DFT results

Q: What does r2SCAN give for Y₂BiO₅ (102) in P2₁/c (outermost layer a half layer of Y, subsurface YBi)?
A: The azimuthally averaged tensile surface stress is 0.8 N/m.

Task: estimate the r2SCAN result for Sc₂Pt₄GaAl (101̄0) in P3̄m1 (outermost layer a half layer of GaAl, subsurface ScPt₂).
Answer: azimuthally averaged tensile surface stress 0.9 N/m

Task: estimate the r2SCAN result for Sc₂NiGeSi (201̄) in C2/m (outermost layer Sc, subsurface Si).
Answer: azimuthally averaged tensile surface stress 0.3 N/m

Q: What does r2SCAN give for SrMnCuGe₂ (001) in I4̄m2 (outermost layer a half layer of Sr, subsurface Ge)?
A: The azimuthally averaged tensile surface stress is 0.5 N/m.

Q: What does r2SCAN+rVV10 give for C₁₆H₃₆Ag₂N₄O₅ (201̄) in C2 (outermost layer H, subsurface H and CH₅N)?
A: The azimuthally averaged tensile surface stress is 0.1 N/m.

Task: estimate the r2SCAN result for Ba₄ZrO₆ (112̄0) in R3̄c (outermost layer 2 Ba, subsurface 2 O).
Answer: azimuthally averaged tensile surface stress 0.5 N/m

Task: estimate the r2SCAN+rVV10 result for the (110) surface of AgNTe2 in Cmmm (ending in half a plane of Te over Ag, pattern: 2 of 2 that end so).
Answer: azimuthally averaged tensile surface stress 0.3 N/m

Q: What does r2SCAN give for the (001) surface of RhSbP in P21/c (ending in Sb over P)?
A: The azimuthally averaged tensile surface stress is 0.4 N/m.

Task: estimate the r2SCAN result for the (001) surface of Hf2Ta2C3 in C2/m (ending in Ta over C).
Answer: azimuthally averaged tensile surface stress 1.7 N/m

Q: What does r2SCAN give for Zr₃O (112̄3) in R3̄c (outermost layer a half layer of O, subsurface 3 Zr)?
A: The azimuthally averaged tensile surface stress is 1.8 N/m.

Q: What does r2SCAN+rVV10 give for MgZn₃Te₄ (001) in I4̄2m (outermost layer a half layer of Zn, subsurface 2 Te)?
A: The azimuthally averaged tensile surface stress is -0.1 N/m.

Q: What does r2SCAN give for CaCu₂GaF₈ (010) in C2/m (outermost layer 2 F, subsurface CaCu₂GaF₄)?
A: The azimuthally averaged tensile surface stress is 1.0 N/m.

Q: What does r2SCAN give for the (001) surface of BaGe2F6 in C2/c (ending in F over F and F)?
A: The azimuthally averaged tensile surface stress is 0.2 N/m.

Q: What does r2SCAN give for the (010) surface of Sr2Zn2As3 in C2/m (ending in Sr2Zn2As3 over Sr2Zn2As3)?
A: The azimuthally averaged tensile surface stress is 0.4 N/m.

Task: estimate the r2SCAN result for the (010) surface of Ni8GeSi7 in P-1 (ending in Ni over Si, Ni, Si and Ge).
Answer: azimuthally averaged tensile surface stress 2.0 N/m

Task: estimate the r2SCAN+U result for KV(SO₄)₂ (100) in C2/m (outermost layer O, subsurface O).
Answer: azimuthally averaged tensile surface stress 0.5 N/m

Task: estimate the r2SCAN result for the (110) surface of Ag2CuSbS4 in I-42m (ending in half a plane of Ag2S2 over CuSbS2).
Answer: azimuthally averaged tensile surface stress 0.3 N/m

Q: What does r2SCAN give for BaTi₆O₁₃ (111) in P1̄ (outermost layer O, subsurface 2 O and Ti)?
A: The azimuthally averaged tensile surface stress is -0.3 N/m.

Q: What does r2SCAN+rVV10 give for BaAu₂SiTe₄ (010) in I222 (outermost layer 2 Te, subsurface BaAu₂Si)?
A: The azimuthally averaged tensile surface stress is 0.6 N/m.

Q: What does r2SCAN give for Na₂TeO₃ (001) in P2₁/c (outermost layer O (out of NaO₂), subsurface Te (out of TeO), O (out of TeO), NaO (out of NaO₂), Na, Na, NaO₂, TeO, TeO, NaO₂ and Na)?
A: The azimuthally averaged tensile surface stress is 0.2 N/m.

Task: estimate the r2SCAN result for Ba₄Ti₃O₁₀ (001) in I4/mmm (outermost layer BaO, subsurface TiO₂).
Answer: azimuthally averaged tensile surface stress 1.0 N/m

Q: What does r2SCAN give for the (110) surface of Pb in Fm-3m (ending in Pb over Pb)?
A: The azimuthally averaged tensile surface stress is 0.0 N/m.

Task: estimate the r2SCAN result for Ti₃VN₄ (110) in Cmmm (outermost layer a half layer of TiV, subsurface 2 N).
Answer: azimuthally averaged tensile surface stress 0.1 N/m

Task: estimate the r2SCAN result for UAsTe (001) in I4/mmm (outermost layer Te, subsurface U).
Answer: azimuthally averaged tensile surface stress 1.3 N/m